Simulation summary

At the r²SCAN level, In3GaAl4As8 in P-4 shows a cell volume per atom of 24.8 A^3/atom.

At the r²SCAN level, Bi3GeVMoO12 in P1 shows a magnetization M of 0.00 μB per atom.

According to HSE06, BeSiN2 in P-4m2 has a HSE06 Fermi surface complexity factor for electrons of 1.9, a HSE06 electron effective mass along the lightest direction of 0.29 mₑ, a maximum eigenvalue of the electron effective mass tensor at the HSE06 level of 0.40 mₑ, a smallest HSE06-calculated vertical energy difference between the electron band and the next band near the CB edge of 0.01 eV, an assured electron complexity factor (HSE06) of 1.9 and an assured DOS mass m_d* for electrons from HSE06 of 0.54 mₑ.

At the r²SCAN level, TiWPd6 in P6_3/mmc shows a cell volume per atom of 14.8 A^3/atom.

According to HSEsol, Li6TlSn8Br24 in C2 has a calculated min. direct gap of 1.53 eV, a calculated E_g^SOC of 1.54 eV, a density of 4.19 g/cm3 and a signed distance to the hull of all other phases (positive above) of 65 meV atom⁻¹.

According to LDA, CsRbMo3Tc3Sb3Se3 in P21/m has a density of 6.72 g/cm3 and a signed distance to the hull of all other phases (positive above) of 64 meV atom⁻¹.

At the r²SCAN level, a (0001)-oriented surface of LiSiC in P-3m1 shows a WF of 2.81 eV.

According to r²SCAN, Ti3Pt2C2 in P-3m1 has an incompressibility of 216 GPa.

At the r²SCAN level, Y3Zr2Pt3 in P6_3/mcm shows a cell volume per atom of 22.3 A^3/atom.

At the HSE06 level, AlGeP in P3m1 shows a calculated band-gap energy of 1.27 eV.

At the r2SCAN+rVV10 level, Cs5BiHfO3 in Cmc2_1 (remark: with most of the surface rearranged) shows a weighted surface energy of the Wulff shape of 0.23 J m⁻², a relative area of the most exposed facet family in the Wulff construction of 61 %, a flatness of the equilibrium crystal shape of 1.16, an elongation of the equilibrium crystal shape of 1.73, a sphericity of the Wulff shape of 0.85 and an E_form (5 nm NP) of -1.670 eV per atom.

At the r2SCAN+rVV10 level, TaNi2Se3 in P2_1/m shows a cell volume per atom of 19.2 A^3/atom.

At the r²SCAN level, W7CuC8 in Fm-3m (non-spin-polarized) shows a ΔH_f of 0.36 eV per atom.

At the derived from HSE06, and from the study of self-trapping (r2SCAN+rVV10, with the carrier's self-interaction removed) level, K17Mg9CdOF35 in I4mm shows a calculated band-gap energy reduced by the depth of the small hole polaron level of 1.45 eV.

At the r²SCAN level, a (211)-oriented surface of fluorite-type PtAl2 shows a specific surface energy of 1.63 J m⁻².

At the r²SCAN level, Au3GaAl8 in I4/mmm shows a magnetization M of 0.00 μB per atom.

According to r²SCAN, CaPd3Ti4O12 in Im-3 has a density of 5.86 g/cm3, a signed distance to the hull of all other phases (positive above) of 80 meV atom⁻¹ and a crystal binding energy relative to isolated atoms of 5.82 eV per atom.

At the r²SCAN level, La4NiN2 in Cmcm shows a shear modulus of 28 GPa and a Young's modulus (Y) of 71 GPa.

According to PBE0, La2HfSi2O8F2 in P-1 has a magnetization M of 0.00 μB per atom.

At the r²SCAN level, a (0001)-oriented surface of LuScCl6 in R-3 shows a CO adsorption energy with the functional used in this calculation of -0.05 eV.

According to r²SCAN, Lu5Se6S2 in P4_332 has a ΔH_f of -1.99 eV per atom.

According to HSE06+MBD-FI (on r2SCAN+rVV10's structures), TlO(OH) in Cmc2_1 (scheme: MBD-FI, parts: layers) has an exfoliation energy E_exf from HSE06 with the MBD-FI dispersion correction of 46.3 meV/Å^2.

According to HSEsol, Zn16PbGe15Sb31I in P1 has a magnetization M of 0.00 μB per atom.

According to r²SCAN, Y5Rh2Bi in I4/mcm has a shear modulus of 18 GPa and a Young's modulus (Y) of 50 GPa.

At the r²SCAN level, KSrRh4As4 in Cmmm shows a cell volume per atom of 20.5 A^3/atom.

According to HSE06, GaAlSi2Se2 in R-3m has a calculated band-gap energy of 1.74 eV.

According to r²SCAN, Ti10Hg7N6 in R3m has a weighted surface energy of the Wulff shape of 0.62 J m⁻², a relative area of the most exposed facet family in the Wulff construction of 69 %, a flatness of the equilibrium crystal shape of 4.01, an elongation of the equilibrium crystal shape of 1, a sphericity of the Wulff shape of 0.65 and an E_form (5 nm NP) of -1.006 eV per atom.

According to r2SCAN+rVV10, Li7Ag2As3 in P6_3/m has a ΔH_f of -0.62 eV per atom.

At the r2SCAN+rVV10 level, a (10-10)-oriented surface of AuHg2 in P6_3/mmc (remark: perhaps lowered by a distortion) shows a specific surface energy of 0.51 J m⁻².

According to the study of a defect (r2SCAN+rVV10, against HSE06's band edges), an interstitial H atom in Dy2Se2S in Immm has a formation energy of H_i⁺ at the VBM of 0.06 eV and a defect formation enthalpy at mid-gap E_F under the growth conditions most favourable to the defect of 0.93 eV.

According to HSE06, Y2IrO6 in P21/c has a calculated min. direct gap of 1.85 eV and a calculated E_g^SOC of 1.74 eV.

According to r2SCAN+U, Cu2Ti8O17 in P-1 has a magnetization M of 0.00 μB per atom.